First-principles data

## SrMn2As2 (#164)
LAK results
remark: doubtful: it includes the strain energy of another functional's geometry
ΔHf: -0.77 eV per atom